Relaxed structures from a DFT study of CH3OH adsorbed on Mo(321) precovered with 1.2 C6H6 per nm²

They can include metastable forms and reference structures, such as a clean host or a free molecule. Learned potentials proposed many of the starting structures, and made any amorphous part.

A slab (C13H16Mo99O), relaxed in rev-vdW-DF2 with the first 45 atoms held:
129
Lattice="13.6343 0 0 -5.9991 12.2436 0 0 0 25" pbc="T T F"
Mo 0 0 6
Mo 2.363 1.36 6
Mo 4.727 2.721 6
Mo 7.09 4.081 6
Mo 9.453 5.442 6
Mo -1.818 6.802 6
Mo 0.545 8.162 6
Mo 2.909 9.523 6
Mo 5.272 10.883 6
Mo 9.271 0.291 6.841
Mo 11.635 1.652 6.841
Mo 0.364 3.012 6.841
Mo 2.727 4.373 6.841
Mo 5.09 5.733 6.841
Mo 7.453 7.093 6.841
Mo -3.818 8.454 6.841
Mo -1.454 9.814 6.841
Mo 0.909 11.175 6.841
Mo 4.908 0.583 7.683
Mo 7.272 1.943 7.683
Mo 9.635 3.304 7.683
Mo -1.636 4.664 7.683
Mo 0.727 6.025 7.683
Mo 3.09 7.385 7.683
Mo 5.454 8.745 7.683
Mo 7.817 10.106 7.683
Mo -3.454 11.466 7.683
Mo 0.545 0.875 8.525
Mo 2.909 2.235 8.525
Mo 5.272 3.595 8.525
Mo 7.635 4.956 8.525
Mo 9.998 6.316 8.525
Mo -1.272 7.677 8.525
Mo 1.091 9.037 8.525
Mo 3.454 10.397 8.525
Mo 5.817 11.758 8.525
Mo 9.817 1.166 9.366
Mo 12.18 2.526 9.366
Mo 0.909 3.887 9.366
Mo 3.272 5.247 9.366
Mo 5.636 6.608 9.366
Mo 7.999 7.968 9.366
Mo -3.272 9.328 9.366
Mo -0.909 10.689 9.366
Mo 1.454 12.049 9.366
Mo 3.1 0.112 10.222
Mo 5.462 1.482 10.212
Mo 7.822 2.838 10.215
Mo 10.181 4.197 10.211
Mo -1.085 5.552 10.212
Mo 1.277 6.915 10.219
Mo 3.643 8.277 10.213
Mo 5.999 9.638 10.217
Mo -5.269 11.003 10.215
Mo -0.704 8.568 11.033
Mo 1.66 9.931 11.046
Mo 12.387 0.424 11.069
Mo 1.119 1.78 11.075
Mo 3.491 3.14 11.062
Mo 5.835 4.509 11.083
Mo 8.195 5.862 11.073
Mo -3.061 7.219 11.068
Mo 4.016 11.301 11.087
Mo 8.017 0.7 11.93
Mo 10.379 2.074 11.901
Mo -0.895 3.442 11.899
Mo 1.474 4.754 11.881
Mo 3.828 6.153 11.873
Mo 6.194 7.527 11.922
Mo 8.566 8.876 11.899
Mo -2.722 10.214 11.877
Mo -0.345 11.556 11.864
Mo 3.649 0.973 12.746
Mo 6.013 2.344 12.735
Mo 1.845 7.784 12.728
Mo 8.372 3.7 12.789
Mo 10.731 5.061 12.757
Mo -0.516 6.434 12.756
Mo 4.168 9.164 12.796
Mo 6.571 10.507 12.785
Mo -4.69 11.863 12.777
Mo 12.883 1.259 13.481
Mo 1.576 2.606 13.452
Mo 6.373 5.358 13.541
Mo 8.71 6.695 13.486
Mo -2.58 8.052 13.46
Mo -0.185 9.476 13.54
Mo 4.557 12.139 13.475
Mo 3.999 3.993 13.613
Mo 2.159 10.723 13.65
Mo 6.12 0.304 14.235
Mo 10.883 2.868 14.212
Mo 6.767 8.37 14.228
Mo -4.503 9.693 14.248
Mo 8.589 1.504 14.256
Mo -0.344 4.353 14.29
Mo 1.949 5.598 14.253
Mo 4.349 7.021 14.29
Mo -2.166 10.99 14.298
H -2.194 5.615 15.537
C 5.624 4.38 15.644
H 6.534 3.774 15.695
C 1.001 9.734 15.65
C 4.371 3.682 15.824
H 1.291 8.701 15.855
C -0.44 10.045 15.851
C 2.031 10.732 15.878
H 4.369 2.616 16.049
C 3.181 4.448 16.022
C 5.72 5.784 16.013
O -1.511 5.123 16.077
C 1.615 12.118 16.099
C 3.247 5.904 16.238
C -0.784 11.444 16.206
H 6.697 6.159 16.334
H 3.002 10.407 16.261
C 6.253 0.17 16.45
H 2.308 3.904 16.394
C 4.556 6.516 16.424
H -0.996 9.262 16.378
H 8.393 0.57 16.477
H -0.484 6.884 16.58
H -1.737 11.62 16.734
H 2.427 6.362 16.807
H 6.013 1.118 16.938
C -0.944 6.011 17.071
H 4.662 7.385 17.077
H -0.181 5.438 17.611
H -1.733 6.33 17.767

A slab (C13H16Mo99O), relaxed in rev-vdW-DF2 with the first 45 atoms held:
129
Lattice="13.6343 0 0 -5.9991 12.2436 0 0 0 25" pbc="T T F"
Mo 0 0 6
Mo 2.363 1.36 6
Mo 4.727 2.721 6
Mo 7.09 4.081 6
Mo 9.453 5.442 6
Mo -1.818 6.802 6
Mo 0.545 8.162 6
Mo 2.909 9.523 6
Mo 5.272 10.883 6
Mo 9.271 0.291 6.841
Mo 11.635 1.652 6.841
Mo 0.364 3.012 6.841
Mo 2.727 4.373 6.841
Mo 5.09 5.733 6.841
Mo 7.453 7.093 6.841
Mo -3.818 8.454 6.841
Mo -1.454 9.814 6.841
Mo 0.909 11.175 6.841
Mo 4.908 0.583 7.683
Mo 7.272 1.943 7.683
Mo 9.635 3.304 7.683
Mo -1.636 4.664 7.683
Mo 0.727 6.025 7.683
Mo 3.09 7.385 7.683
Mo 5.454 8.745 7.683
Mo 7.817 10.106 7.683
Mo -3.454 11.466 7.683
Mo 0.545 0.875 8.525
Mo 2.909 2.235 8.525
Mo 5.272 3.595 8.525
Mo 7.635 4.956 8.525
Mo 9.998 6.316 8.525
Mo -1.272 7.677 8.525
Mo 1.091 9.037 8.525
Mo 3.454 10.397 8.525
Mo 5.817 11.758 8.525
Mo 9.817 1.166 9.366
Mo 12.18 2.526 9.366
Mo 0.909 3.887 9.366
Mo 3.272 5.247 9.366
Mo 5.636 6.608 9.366
Mo 7.999 7.968 9.366
Mo -3.272 9.328 9.366
Mo -0.909 10.689 9.366
Mo 1.454 12.049 9.366
Mo 3.099 0.109 10.217
Mo 5.464 1.475 10.211
Mo 7.821 2.842 10.215
Mo 10.18 4.198 10.218
Mo -1.089 5.558 10.221
Mo 1.28 6.912 10.22
Mo 3.642 8.283 10.204
Mo 6 9.637 10.214
Mo -5.268 10.996 10.212
Mo 3.487 3.127 11.04
Mo 5.844 4.495 11.041
Mo -0.709 8.566 11.037
Mo 1.661 9.935 11.039
Mo 12.392 0.42 11.067
Mo 1.121 1.776 11.067
Mo 8.193 5.866 11.095
Mo -3.064 7.222 11.073
Mo 4.015 11.308 11.086
Mo 8.022 0.711 11.93
Mo 10.39 2.082 11.912
Mo -0.893 3.445 11.9
Mo 1.462 4.761 11.876
Mo 3.84 6.123 11.87
Mo 6.19 7.507 11.928
Mo 8.562 8.885 11.901
Mo -2.725 10.205 11.883
Mo -0.343 11.561 11.861
Mo 6.027 2.353 12.74
Mo 1.834 7.764 12.717
Mo 3.661 0.99 12.752
Mo 8.367 3.717 12.808
Mo 10.733 5.073 12.779
Mo -0.512 6.439 12.762
Mo 4.164 9.18 12.779
Mo 6.564 10.497 12.779
Mo -4.684 11.85 12.782
Mo 12.882 1.235 13.486
Mo 1.593 2.6 13.454
Mo 4.009 4.059 13.546
Mo 8.732 6.737 13.48
Mo -2.593 8.074 13.47
Mo -0.173 9.492 13.523
Mo 4.565 12.146 13.49
Mo 6.348 5.289 13.629
Mo 2.168 10.732 13.651
Mo 6.13 0.306 14.237
Mo 10.934 2.889 14.235
Mo -0.333 4.259 14.229
Mo 4.288 7.141 14.249
Mo 6.74 8.308 14.226
Mo 8.609 1.515 14.257
Mo 2.018 5.528 14.289
Mo -4.491 9.796 14.327
Mo -2.157 10.996 14.305
C 1.004 9.719 15.639
H 7.322 11.065 15.593
C 5.187 4.367 15.652
C 3.735 4.644 15.846
H 1.285 8.682 15.837
C -0.435 10.036 15.842
H 5.498 3.345 15.882
C 6.188 5.395 15.87
C 2.037 10.714 15.873
C 5.739 6.769 16.121
O 8.022 10.596 16.13
C 1.627 12.099 16.103
C 3.361 6.035 16.209
C -0.774 11.434 16.202
H 7.165 5.091 16.258
H 3.009 10.385 16.253
H 3.204 3.844 16.375
H -0.991 9.245 16.357
C 6.268 0.157 16.45
H 8.409 0.549 16.474
C 4.373 7.024 16.476
H 6.5 7.475 16.511
H 1.36 0.163 16.567
H 2.396 6.187 16.723
H -1.719 11.611 16.741
H 6.028 1.104 16.94
H 4.097 7.969 16.951
C -5.039 11.522 17.088
H -4.231 10.985 17.599
H 7.824 11.818 17.813

A slab (C13H16Mo99O), relaxed in rev-vdW-DF2 with the first 45 atoms held:
129
Lattice="13.6343 0 0 -5.9991 12.2436 0 0 0 25" pbc="T T F"
Mo 0 0 6
Mo 2.363 1.36 6
Mo 4.727 2.721 6
Mo 7.09 4.081 6
Mo 9.453 5.442 6
Mo -1.818 6.802 6
Mo 0.545 8.162 6
Mo 2.909 9.523 6
Mo 5.272 10.883 6
Mo 9.271 0.291 6.841
Mo 11.635 1.652 6.841
Mo 0.364 3.012 6.841
Mo 2.727 4.373 6.841
Mo 5.09 5.733 6.841
Mo 7.453 7.093 6.841
Mo -3.818 8.454 6.841
Mo -1.454 9.814 6.841
Mo 0.909 11.175 6.841
Mo 4.908 0.583 7.683
Mo 7.272 1.943 7.683
Mo 9.635 3.304 7.683
Mo -1.636 4.664 7.683
Mo 0.727 6.025 7.683
Mo 3.09 7.385 7.683
Mo 5.454 8.745 7.683
Mo 7.817 10.106 7.683
Mo -3.454 11.466 7.683
Mo 0.545 0.875 8.525
Mo 2.909 2.235 8.525
Mo 5.272 3.595 8.525
Mo 7.635 4.956 8.525
Mo 9.998 6.316 8.525
Mo -1.272 7.677 8.525
Mo 1.091 9.037 8.525
Mo 3.454 10.397 8.525
Mo 5.817 11.758 8.525
Mo 9.817 1.166 9.366
Mo 12.18 2.526 9.366
Mo 0.909 3.887 9.366
Mo 3.272 5.247 9.366
Mo 5.636 6.608 9.366
Mo 7.999 7.968 9.366
Mo -3.272 9.328 9.366
Mo -0.909 10.689 9.366
Mo 1.454 12.049 9.366
Mo 3.088 0.114 10.212
Mo 5.459 1.473 10.217
Mo 7.821 2.835 10.21
Mo 10.184 4.197 10.205
Mo -1.085 5.558 10.219
Mo 1.28 6.91 10.216
Mo 3.644 8.275 10.21
Mo 6.004 9.632 10.225
Mo -5.276 11.003 10.216
Mo 12.38 0.412 11.044
Mo 3.476 3.13 11.043
Mo 5.834 4.49 11.038
Mo 4.028 11.293 11.043
Mo 1.094 1.776 11.089
Mo 8.198 5.855 11.084
Mo -3.058 7.219 11.063
Mo -0.699 8.583 11.068
Mo 1.672 9.942 11.076
Mo 8.008 0.687 11.878
Mo 10.38 2.048 11.868
Mo -0.902 3.427 11.93
Mo 1.463 4.773 11.886
Mo 3.842 6.128 11.876
Mo 6.195 7.501 11.93
Mo 8.577 8.878 11.901
Mo -2.716 10.223 11.881
Mo -0.352 11.589 11.909
Mo 3.632 1.001 12.719
Mo 6.037 2.32 12.742
Mo 8.355 3.699 12.768
Mo 10.741 5.081 12.774
Mo -0.492 6.407 12.796
Mo 1.846 7.773 12.76
Mo 4.199 9.188 12.772
Mo 6.574 10.489 12.765
Mo -4.729 11.874 12.785
Mo 1.635 2.636 13.463
Mo 8.74 6.707 13.484
Mo -2.554 8.046 13.479
Mo -0.227 9.405 13.482
Mo 2.125 10.789 13.473
Mo 4.541 12.227 13.53
Mo 12.885 1.205 13.633
Mo 4.008 4.049 13.558
Mo 6.355 5.273 13.625
Mo 6.217 0.218 14.244
Mo 6.792 8.313 14.243
Mo -4.492 9.71 14.246
Mo -2.224 11.002 14.247
Mo 8.553 1.471 14.317
Mo 10.829 3.038 14.251
Mo -0.302 4.231 14.264
Mo 2.046 5.573 14.323
Mo 4.311 7.147 14.252
H 4.009 1.192 15.46
C 11.723 0.216 15.644
C 5.223 4.354 15.65
C 10.283 0.527 15.846
O 4.539 0.433 15.852
C 12.75 1.216 15.866
H 5.536 3.332 15.881
C 3.778 4.652 15.865
C 6.24 5.373 15.857
H 6.014 11.425 15.851
C 12.332 2.601 16.099
C 5.806 6.752 16.104
H 0.089 0.889 16.242
C 9.938 1.922 16.218
H 7.216 5.059 16.241
C 3.422 6.046 16.227
H 3.232 3.864 16.395
H 3.73 11.975 16.357
C 10.977 2.892 16.462
H -0.518 3.299 16.465
C 4.449 7.025 16.474
H 6.582 7.455 16.475
H 2.465 6.213 16.749
H 8.991 2.089 16.759
H 10.731 3.849 16.93
H 4.188 7.981 16.933
C 4.543 0.427 17.31
H -0.895 11.779 17.612
H 3.509 0.369 17.675
H 5.041 1.334 17.679

A slab (C13H16Mo99O), relaxed in rev-vdW-DF2 with the first 45 atoms held:
129
Lattice="13.6343 0 0 -5.9991 12.2436 0 0 0 25" pbc="T T F"
Mo 0 0 6
Mo 2.363 1.36 6
Mo 4.727 2.721 6
Mo 7.09 4.081 6
Mo 9.453 5.442 6
Mo -1.818 6.802 6
Mo 0.545 8.162 6
Mo 2.909 9.523 6
Mo 5.272 10.883 6
Mo 9.271 0.291 6.841
Mo 11.635 1.652 6.841
Mo 0.364 3.012 6.841
Mo 2.727 4.373 6.841
Mo 5.09 5.733 6.841
Mo 7.453 7.093 6.841
Mo -3.818 8.454 6.841
Mo -1.454 9.814 6.841
Mo 0.909 11.175 6.841
Mo 4.908 0.583 7.683
Mo 7.272 1.943 7.683
Mo 9.635 3.304 7.683
Mo -1.636 4.664 7.683
Mo 0.727 6.025 7.683
Mo 3.09 7.385 7.683
Mo 5.454 8.745 7.683
Mo 7.817 10.106 7.683
Mo -3.454 11.466 7.683
Mo 0.545 0.875 8.525
Mo 2.909 2.235 8.525
Mo 5.272 3.595 8.525
Mo 7.635 4.956 8.525
Mo 9.998 6.316 8.525
Mo -1.272 7.677 8.525
Mo 1.091 9.037 8.525
Mo 3.454 10.397 8.525
Mo 5.817 11.758 8.525
Mo 9.817 1.166 9.366
Mo 12.18 2.526 9.366
Mo 0.909 3.887 9.366
Mo 3.272 5.247 9.366
Mo 5.636 6.608 9.366
Mo 7.999 7.968 9.366
Mo -3.272 9.328 9.366
Mo -0.909 10.689 9.366
Mo 1.454 12.049 9.366
Mo 3.098 0.107 10.216
Mo 5.462 1.474 10.208
Mo 7.823 2.833 10.225
Mo 10.181 4.201 10.215
Mo -1.088 5.553 10.217
Mo 1.274 6.917 10.221
Mo 3.64 8.279 10.21
Mo 6.003 9.641 10.206
Mo -5.268 11 10.217
Mo 5.846 4.494 11.04
Mo 8.198 5.856 11.046
Mo -0.707 8.57 11.038
Mo 1.653 9.931 11.038
Mo 12.393 0.425 11.068
Mo 1.119 1.781 11.07
Mo 3.491 3.136 11.071
Mo -3.08 7.218 11.094
Mo 4.018 11.299 11.085
Mo 8.013 0.7 11.93
Mo 10.391 2.077 11.901
Mo -0.876 3.438 11.901
Mo 1.47 4.779 11.899
Mo 3.829 6.136 11.874
Mo 6.2 7.489 11.87
Mo 8.549 8.868 11.932
Mo -2.721 10.219 11.882
Mo -0.343 11.569 11.875
Mo 1.855 7.768 12.74
Mo 3.663 0.969 12.762
Mo 6.019 2.39 12.768
Mo 8.386 3.696 12.759
Mo 10.714 5.073 12.767
Mo -0.526 6.446 12.764
Mo 4.173 9.148 12.762
Mo 6.56 10.529 12.775
Mo -4.678 11.852 12.797
Mo 12.903 1.256 13.482
Mo 1.588 2.595 13.494
Mo 3.96 3.977 13.463
Mo 6.363 5.428 13.534
Mo -2.553 8.091 13.458
Mo -0.178 9.495 13.541
Mo 4.558 12.143 13.484
Mo 2.171 10.719 13.624
Mo 8.71 6.646 13.655
Mo 8.598 1.511 14.248
Mo 10.907 2.868 14.21
Mo 2.038 5.595 14.219
Mo 6.642 8.482 14.249
Mo 6.124 0.344 14.251
Mo -0.325 4.308 14.271
Mo 4.374 6.916 14.305
Mo -4.489 9.677 14.267
Mo -2.141 11.017 14.323
H -2.009 5.735 15.467
C 1.031 9.771 15.639
C 7.525 5.667 15.652
C 6.081 5.974 15.846
H 7.814 4.635 15.871
C 8.548 6.67 15.887
H 1.33 8.742 15.857
C -0.411 10.078 15.851
C 2.053 10.781 15.855
O -1.426 5.185 16.067
C 8.124 8.057 16.106
C 1.628 12.162 16.102
C 5.733 7.368 16.216
H 3.027 10.46 16.238
C -0.761 11.47 16.222
H 9.492 6.341 16.332
H 5.527 5.179 16.357
H -0.962 9.286 16.37
C 6.272 0.201 16.468
H 8.407 0.616 16.475
H -0.232 6.851 16.528
C 6.765 8.342 16.464
H 8.901 8.758 16.481
H 4.777 7.536 16.741
H -1.714 11.639 16.752
H 6.018 1.153 16.939
H 6.511 9.3 16.923
C -0.774 6.039 17.039
H -0.067 5.409 17.591
H -1.527 6.45 17.729
